First-principles data

[DFT-PBEsol] Cu, (001) face, 8.9 Å thick film: average nearest-neighbor distance ⟨dNN⟩ = 2.498 angstrom, slab thickness d between the centres of the outermost atoms = 7.051 angstrom, shortest interatomic distance d_min = 2.490 angstrom